α-cristobalite SiO2(101) slab with single (Q3) silanols at a coverage of 4.9 nm⁻², N atom (in C6H19N3Sb; bonded to 2 C and Sb) of reacted Sb(NMe2)3 (turned into C6H19N3Sb (with H from the slab, on O)), at a coverage of 0.61/nm²
functional: HSE06 ΔSCF on r2SCAN+rVV10 geometries
remark: not checked against measurements; other products may be lower; less sure, as electrons probably drifted into a level that the hole pulls down
core-level N 1s binding-energy shift (relative to N bonded to 2 C and Sb in gaseous Sb(NMe2)3): -0.06 eV